crystal; symmetry; system; functional; remark; result
α-cristobalite SiO2(101) with a single-silanol density of 4.9 nm⁻²; -; "band of the torsion of OH bonded to Mo (mixed with the motion of the slab's own bonds; one mode per cell) at the reacting site after the step O-MoCl4* + H2O → O-MoCl3(OH)* + HCl (earlier: MoCl5 binds at O-H and loses Cl as HCl), 1.6 nm² surface cell"; DFT-PBEsol; "not checked against measurements; the product may have lower forms; less sure, as it couples to atoms that were held"; integrated IR absorption intensity per cell, polarised along the surface normal 54 km/mol
Nb3Al; Pm-3n; free-standing 0.83 nm diameter [100] nanowire, 16 atoms per repeat, as Al4Nb12, 300 K, current along the wire; DFT-r2SCAN; "not checked against measurements; magnetic here, unlike the bulk, perhaps spuriously; another spin state competes; another spin state is nearly tied, and may conduct very differently; very sensitive to the Fermi level"; "ballistic conductance at E − E_F = -0.2 eV 4.39 G₀; ballistic conductance at E − E_F = -0.1 eV 3.52 G₀; ballistic conductance at E − E_F = +0.1 eV 3.18 G₀; ballistic conductance at E − E_F = +0.2 eV 5.17 G₀"
non-crystalline Ga-Zn oxide of metal composition Ga:Zn = 1:5; -; O atom (neighbours Zn at 1.96 Å (which has 4 O), Zn at 1.97 Å (4 O), Zn at 2.02 Å (4 O), Zn at 2.07 Å (4 O)), defect-free, melt-quenched sample 4; DFT-r2SCAN; "not checked against measurements; a learned potential made the glass"; initial-state contribution to the O 1s binding energy shift from the average over O atoms in the defect-free film 0.01 eV
InGaZnO4; P2/m; vacancy–Sn defect pair (V_Zn–Sn_Ga), ordered-cation model, N↑ − N↓ equivalent to 1 μB at q = 0 and 0 μB at q = -1; HISS; one charge is never the lowest (negative U); "configuration coordinate displacement ΔQ for the 0/-1 transition 2.85 amu^½ Å; largest atom displacement on changing charge state, 0/-1 0.12 Å"